An O vacancy (charge -2; 0.4 Å into the orthorhombic Hf0.5Zr0.5O2 from the interface; nearest its centre are Si at 1.0 Å, Zr at 2.1 Å and Hf at 2.2 Å) in a stack of o-Hf₀.₅Zr₀.₅O₂(100) on a-SiO₂ was studied in PBEsol on HSE06 geometries (remark: atoms' shifts narrowly missed their lab check; one small model of the interface; the alloy is an ordered stand-in), where its defect-induced O 1s core-level binding energy shift (initial-state approximation, single atom at 2.5 Å from the defect centre, higher-valued of 2 groups there) equals -0.42 eV, its defect-induced initial-state O 1s core-level shift for one atom 2.8 Å from the defect center equals -2.00 eV, its defect-induced chemical shift of the oxygen 1s binding energy (initial state, one atom, lower-valued of 2 environments at 3.1 Å from the defect centre) equals -0.55 eV, its defect-induced O 1s core-level binding energy shift (initial-state approximation, single atom at 3.1 Å from the defect centre, higher-valued of 2 groups there) equals -0.43 eV, its defect-induced initial-state O 1s binding-energy shift averaged over 2 atoms 3.3 Å from the defect center equals -0.55 eV and its defect-induced initial-state O 1s core-level shift for one atom 3.4 Å from the defect center equals -0.50 eV.
Within rev-vdW-DF2, an ordered monolayer of the thiol C12H10S (R-SH → RS* + ½ H2, R = biphenyl-4-yl) on clean nickel (111) surface (areal density 3.85 nm⁻², 2-molecule supercell) (remark: not checked against measurements) is found to have an energy change per molecule on reaction of the gas with the uncoated surface (negative if energy is released) of -2.32 eV, an areal reaction energy ΔE/A (uncoated surface and gas as reference, ΔE < 0 favorable) of -8.9 eV/nm² and a bare-substrate work function of 5.37 eV.
A surface Rh atom (bonded to 9 Rh, and to 2 C of the adsorbate; 0.1 Å above the adsorbate-free surface's top heavy atom) beside intact adsorbed HfCp(NMe2)3 on bare Rh(111) surface (at a coverage of 1.01/nm²) was studied in r2SCAN on r2SCAN+rVV10 geometries (remark: partly dissociated, with a bond stretched by over 18%), where its net Bader charge of the rhodium atom in the ground state equals 0.07 e and its Q_Bader of Rh (final state, incl. core-hole charge) equals -0.06 e.
cerium-doped Zn₂SnO₄ (P₄₁₂₂) with Ce substituting on 3.12% of Zn sites (7.7×10²⁰ cm⁻³) (ordered array of neutral impurities, 4 nearest-neighbor O, pure host's r2SCAN lattice, spin-orbit coupling neglected) was studied in LAK on r2SCAN geometries (remark: not checked against measurements; the relaxation didn't fully converge), where its total magnetization per dopant atom equals 1 Bohr magnetons, its on-site magnetic moment of cerium equals 0.99 Bohr magnetons and its magnetic moment on the atoms neighboring Ce equals -0.03 Bohr magnetons.
Within HSE, interstitial Ar in rhombohedral Bi2Te3 (R-3m) (with the pure elements as reservoirs) (remark: a lower state may be missing; not checked against measurements) is found to have a defect formation energy with EF halfway between the VBM and CBM of 2.16 eV, a preferred defect charge q with the electron chemical potential at mid-gap of 0.00 e, an E_f(q = +2, EF = E_VBM) of 2.00 eV and an E_f(q = 0, EF = E_VBM) of 2.16 eV.
an O vacancy in the near-interface region of SiO₂ on polar-face GaN (5.5 Å into the amorphous SiO2 from interface 2, the N face, (000-1), of GaN against SiO2, total charge 0, reaction: Si-Si + H2 → Si-H + H-Si) was studied in HSE06 + transition-state theory with a kT/h prefactor (remark: one path at one site in one model; may include a change elsewhere in the stack; not checked against measurements), where its log₁₀ of the forward reaction rate (s⁻¹) including zero-point energy at 125 °C equals -11.8, its log₁₀ of the forward reaction rate (s⁻¹) including zero-point energy at 400 °C equals -1.5, its log10 of the ZPE-corrected reverse rate constant in s⁻¹ at 125 °C equals -27.2 and its log10 of the ZPE-corrected reverse rate constant in s⁻¹ at 400 °C equals -10.6.
cyclo[CH(SiCl₂)CHCHCHCH]* ⟶ cyclo[CH(SiCl)CHCHCHCH]* + Cl* on Mo₅Si₃(110) with Si termination was studied in rev-vdW-DF2 (remark: this method missed its lab check; the barrier may be too low, as DFT didn't follow the whole path), where its activation energy (Ea) relative to the adsorbed reactant state equals 0.42 eV.
The reaction H2S(g) → SH* + H* (dissociative adsorption) at the two atoms of one dimer (bare As and bare As) on clean AlAs(001) with a c(4×4)β surface reconstruction (centre dimer within its dimer block, A = 1.28 nm²) was studied in transition-state theory on RPBE//r2SCAN+rVV10 (remark: r2SCAN+rVV10 missed its lab check on barriers), where its base-10 logarithm of the forward reaction rate (s⁻¹ per vacant site) for the gaseous reactant at 1 Torr and 400 °C equals -8.3, its base-10 logarithm of the forward reaction rate (s⁻¹ per vacant site) for the gaseous reactant at 1 Torr and 550 °C equals -6.2 and its base-10 logarithm of the forward reaction rate (s⁻¹ per vacant site) for the gaseous reactant at 1 Torr and 700 °C equals -4.7.
an unsupported (101) thin film of I41/amd anatase TiO₂ with a thickness of 6 metal-atom layers (p(2×1), clean surfaces, 1 Al on Ti sites plus 1 H interstitial per 39 Å², dopants in the central layers) was studied in one-shot HSE06 on r2SCAN+rVV10 orbitals and geometries (remark: not checked against measurements; one-shot gaps come out too wide in this compound; the k-mesh can miss a band edge), where its average electron affinity (EA) of the top and bottom surfaces equals 4.16 eV and its calculated energy gap (counting any surface states) equals 4.2 eV.
Within HSE, a Hf–Hf defect pair (Hf_Si–Hf_Si) in α-quartz SiO₂ (charge +1, spin 1/2, about C1 symmetry, nucleus: O with 2 Hf at 2.08 to 2.14 Å, with the most spin) is found to have an isotropic part of the ¹⁷O hyperfine tensor of -41.6 MHz, an anisotropic ¹⁷O hyperfine coupling constant b (A∥ = a + 2b) of -127 MHz, an electric quadrupole interaction constant eQV_zz/h of O-17 of -14.9 MHz, a quadrupolar asymmetry parameter ηQ of 0.26, a net spin within the atom's Voronoi cell of 0.876 electrons and a l = 0 projected spin population in the atom's PAW sphere of 0.012 electrons.
Within r2SCAN+rVV10//rev-vdW-DF2, SiHI2 adsorbed on Ni/Si-terminated NiSi(111) precovered with 8.6 CO per nm² (1.16 nm² cell) (remark: the same calculation in rev-vdW-DF2 missed its lab check on clean surfaces; the layer rearranges into a higher form than its reference, and a lower one may exist) is found to have a formation energy relative to HI(g), SiH₄(g) and H₂(g) of -0.97 eV.
Within rev-vdW-DF2, the reaction Co(iPr-dad)2* → Co(CH3CH(CH3)NCHCNCH(CH3)CH3)(iPr-dad)* + H* on Co/Si-terminated CoSi(100) precovered with 3.8 I per nm² (1.56 nm² cell, iPr-dad: 1,4-diisopropyl-1,4-diazabutadiene) (remark: the search may have missed a lower arrangement of the layer) is found to have a breaking C-H bond distance at the TS of 1.65 Å, an absolute value of the transition-state imaginary frequency, frozen slab of 785 cm⁻¹, a net charge on the adsorbate at the saddle point (Bader partitioning) of 0.29 e and a ZPE difference between transition state and initial state of -0.18 eV.
Within r2SCAN ΔSCF, Re incorporated on the Al sublattice (Re_Al) in α-Al₂O₃ (R-3c) (charge +4, atom: O with 1 Re at 1.82 Å and 3 Al at 1.96 to 2.21 Å, 1.8 Å from the defect) (remark: such values missed their lab check) is found to have an initial-state term of ΔEB(O 1s) (defective minus perfect crystal) of 4.27 eV.
Within CCSD(T)//ωB97X-D3(BJ), the gas-phase dissociative electron attachment e⁻ + AcOtBu → CH3C(O)OC(CH3)2⁻ + CH3 (parent molecule: tert-butyl acetate) (remark: not checked against measurements) is found to have a 0 K thermochemical threshold energy of 3.20 eV.
Within r2SCAN on r2SCAN+rVV10 geometries, a Br atom (in Br3Ti; bonded to Ti) of reacted TiBr4 (split into Br3Ti (on Ir and O) and Br (on Ir)) on Ir(111) with a quarter monolayer of O adsorbed at fcc hollows in a (2×2) pattern (at a coverage of 0.98/nm²) (remark: other products may be lower) is found to have a net Bader charge of the bromine atom in the ground state of -0.52 e, a Q_Bader of Br (final state, incl. core-hole charge) of 0.06 e and an increase in the adsorbate's Bader electron population with the core hole (an overestimate of the charge transfer) of 0.74.
MoCl₄(ads) → MoCl₃(ads) + Cl(ads) on Si-terminated tetragonal MoSi₂(112), CH₃-precovered at 6.5 nm⁻² (cell cross-section 1.24 nm^2) was studied in rev-vdW-DF2 (remark: this method missed its lab check on clean surfaces' barriers; the layer has a lower arrangement that the search missed; the surface itself rearranges; the layer rearranges into a higher form than its reference, and a lower one may exist; may include a further rebuilding of the surface), where its apparent activation energy relative to the gas-phase reactant equals -0.47 eV and its coverage-induced shift of the transition-state energy from its clean-surface value, both relative to the gas phase equals 2.17 eV.